Calculated properties

formula  symmetry  case  theory  remark  result
ordered Zn0.5Cd0.5Se2  P21/c, no. 14  -  HSE06  -  calculated energy band gap 1.61 eV
In3Pd4Co  P2/m, no. 10  +1.6% (001) biaxial strain, out-of-plane dimension fixed  GGA-PBEsol  -  mean nearest-neighbour distance 2.740 Å; shortest bond length from Co to its first coordination sphere 2.709 Å; longest center-to-vertex distance in the Co coordination polyhedron 2.928 Å
Ag3W5  C2/m, no. 12  -  GGA-PBEsol  -  volume 16.0 Å^3/atom
PdPt5Ta4  P4/mmm, no. 123  -  PET-MAD-S 1.6 (machine-learned potential)  without LO-TO splitting  maximum zone-center phonon frequency (no LO-TO splitting) 200 cm-1
Ca2Cd3Cu2  C2/m  -  PET-OMat-S (machine-learned potential)  -  wavenumber of the lowest-lying optical phonon at the Brillouin zone centre (negative if imaginary) 65.09 cm-1
AlZn3Ba4  Pmm2, no. 25  under +1.5% shear between [100] and [001]  r²SCAN  -  calculated energy band gap 0.00 eV
HfZr4SiN2  P-6m2, no. 187  biaxial ε∥ = +1.2%, (0001) plane  GGA-PBEsol  -  volume 16.5 Å^3/atom
SnAlFe  I4mm, no. 107  +2.25% (001) biaxial strain, out-of-plane dimension fixed  GGA-PBEsol  doubtful  E(ε) − E(0) 12.48 meV atom⁻¹
Cd3MgS2Se2  Cmmm  -0.5% uniaxial strain along [010]  MACE-MPA-0 (machine-learned potential)  -  E(ε) − E(0) 0.140 meV atom⁻¹; applied uniaxial stress (σ > 0 for tension) -0.422 GPa
ordered InP0.875As0.125  Fmm2, no. 42  -  SCAN0  -  calculated energy band gap 2.00 eV
WNi2  Cmcm  +1% biaxial strain in the (001) plane  MS-PBEl  -  electronic density of states near the Fermi level (within about 0.2 eV) 0.732 states/eV per atom
RuCo  P-3m1, no. 164  lattice parameters set to CoFe values  GGA-PBEsol  -  electronic density of states near the Fermi level (within about 0.4 eV) 1.504 states/eV per atom; spin polarization around the Fermi energy -29.51 %; maximum site-projected spin moment 1.026 μ_B
ordered HfSSe0.5Te0.5  Pm, no. 6  Pm ordering, 40% unlike pairs  HSE06  doubtful: it includes the strain energy of another functional's geometry  energy measured from that of the Pm ordering with an unlike-pair fraction of 60% -9.141 meV atom⁻¹
VCo3Pd2  C2/m  -  r²SCAN  doubtful  net magnetization 0.58 μB per atom
TiMo3S2Te6  P3m1  at 3 GPa  HSE06  -  calculated energy band gap 0.00 eV
Cu3Au-type Mn3Ge  -  biaxial ε∥ = +1.6%, (111) plane  PET-OMat-S (machine-learned potential)  -  volume 12.5 Å^3/atom
ordered La2Fe2Al0.5Ga0.5  C2, no. 5  -  HSEsol  -  net magnetization 0.97 μB per atom
YNi7Al4  Pm  -  MACE-MPA-0 (machine-learned potential)  -  volume 13.3 Å^3/atom
Al2Ni5Cu  I4/mmm, no. 139  -  EAM (force field)  -  elastic stiffness c44 58.02 GPa; νH 0.324; polycrystalline P-wave velocity 4.623 km/s; transverse acoustic velocity vT in polycrystalline form 2.358 km/s; ΘD (elastic) 341.4 K
C10H6Br2AgCl4N2  P-1, no. 2  external pressure of 1 GPa  r2SCAN+D3(BJ)  doubtful: the average over energy may be far from the value at the Fermi level itself, and can even change the other way  electronic density of states near the Fermi level (within about 0.4 eV) 0.112 states/eV per atom
In2Sc2SbTe3  Imm2, no. 44  -  PET-OMat-S (machine-learned potential)  -  wavenumber of the lowest-lying optical phonon at the Brillouin zone centre (negative if imaginary) 29.66 cm-1
PtNi5Al6  Cmmm  -  MGGAC  -  electronic density of states near the Fermi level (within about 0.4 eV) 0.414 states/eV per atom
C5FeS5  C2/c, no. 15  external pressure of 2 GPa  r2SCAN+rVV10  -  unit cell dimension a 12.39 Å; unit cell dimension b 7.128 Å; unit cell dimension c 10.50 Å; calculated density 2.160 g cm⁻³; mean nearest-neighbour distance 1.561 Å; shortest bond length from Fe to its first coordination sphere 1.763 Å
Al2GaScO6  P-3m1, no. 164  -  LDA  -  volume 9.7 Å^3/atom
Cr4ScC4  I4/m, no. 87  uniaxial ε_[110] = +1%, ε⊥ = 0  r²SCAN  -  electronic density of states near the Fermi level (within about 0.2 eV) 0.739 states/eV per atom; E(ε) − E(0) 0.957 meV atom⁻¹; applied uniaxial stress (σ > 0 for tension) 3.224 GPa
Rh5VNb4  P4/mmm, no. 123  biaxial ε∥ = -1.5%, (001) plane  GGA-PBEsol  doubtful  E(ε) − E(0) 8.380 meV atom⁻¹
BiSnCu2Au2  Cmcm, no. 63  -  r²SCAN  -  electronic density of states near the Fermi level (within about 0.4 eV) 0.336 states/eV per atom
Al4Ba  I4/mmm, no. 139  biaxial ε∥ = +1.5%, (001) plane  GGA-PBEsol  -  electronic density of states near the Fermi level (within about 0.2 eV) 0.302 states/eV per atom; E(ε) − E(0) 3.046 meV atom⁻¹; average in-plane normal stress (+ tensile, − compressive) 1.364 GPa
W3Ta2N5  Amm2, no. 38  external pressure of 5 GPa  MGGAC  -  electronic density of states near the Fermi level (within about 0.2 eV) 0.370 states/eV per atom
ordered Ta0.5Nb0.5CoAl2  P-4m2, no. 115  -  PET-OMat-S (machine-learned potential)  -  wavenumber of the lowest-lying optical phonon at the Brillouin zone centre (negative if imaginary) 97.05 cm-1
Pd2CoMo  P4/mmm, no. 123  -  EAM (force field)  -  volume 14.5 Å^3/atom
ordered Mg0.5Hg0.5GeP2  I-4, no. 82  uniaxial strain ε = +2.4% along [001]  TM  -  volume 22.0 Å^3/atom